wurtzite gallium mononitride, N<sub>i</sub>-Sc<sub>Ga</sub> associate, charge +2, spin 1/2, about Cs symmetry, nucleus: Sc with 6 N at 2.02 to 2.40 Å, part of the defect, 2.36 Å from the atom with the most spin | hybrid DFT (HSE06) (remark: not checked against measurements) | C<sub>Q</sub>(⁴⁵Sc): -46.9 MHz | EFG asymmetry (V<sub>xx</sub> − V<sub>yy</sub>)/V<sub>zz</sub>: 0.00
wurtzite aluminium nitride in P6<sub>3</sub>mc, N<sub>i</sub>-Sc<sub>Al</sub> associate, charge 0, spin 1/2, about Cs symmetry, nucleus: Sc with 6 N at 2.03 to 2.78 Å, part of the defect, 2.08 Å from the atom with the most spin | PBEsol on HSE06 geometries (remark: not checked against measurements; the sign means little, as η is near 1) | C<sub>Q</sub>(⁴⁵Sc): -24.9 MHz
rock salt magnesium monoxide, Sc<sub>Mg</sub>-Ga<sub>Mg</sub> associate, charge -1, spin 1/2, about C2v symmetry, nucleus: Sc with 6 O at 2.15 to 2.32 Å, part of the defect and with the most spin | PBEsol on HSE06 geometries (remark: not checked against measurements; not a gapped ground state in this method; the sign means little, as η is near 1) | C<sub>Q</sub>(⁴⁵Sc): -2.10 MHz
HfZrO4 in Pc, Sc on Hf's site next to Sr on Hf's site, polar orthorhombic phase, Hf and Zr in alternate (001) planes, charge 0, spin 1/2, about C1 symmetry, nucleus: Sc with 7 O at 2.02 to 2.27 Å, part of the defect, 3.75 Å from the atom with the most spin | hybrid DFT (HSE06) (remark: not checked against measurements; a lower, rearranged state exists) | C<sub>Q</sub>(⁴⁵Sc): 20.3 MHz | EFG asymmetry (V<sub>xx</sub> − V<sub>yy</sub>)/V<sub>zz</sub>: 0.38
monoclinic ZrO2 in P21/c, Cl on O's site next to Sc on Zr's site, charge -1, spin 1/2, on the O site with 3 Zr at a mean 2.09 Å, about C1 symmetry, nucleus: Sc with 6 O at 2.03 to 2.61 Å and 1 Cl at 2.40 Å, part of the defect, 4.63 Å from the atom with the most spin | r2SCAN on HSE06 geometries (remark: not checked against measurements) | C<sub>Q</sub>(⁴⁵Sc): -17.0 MHz
4H-carborundum in P6<sub>3</sub>mc, Ti<sub>Si</sub>-Sc<sub>Si</sub> associate, 4H polytype, charge 0, spin 1/2, on the quasi-cubic site of Si and the quasi-cubic site of Si, about C1 symmetry, nucleus: Sc with 4 C at 2.08 to 2.17 Å, part of the defect, 2.17 Å from the atom with the most spin | r2SCAN on HSE06 geometries (remark: not checked against measurements) | C<sub>Q</sub>(⁴⁵Sc): -14.9 MHz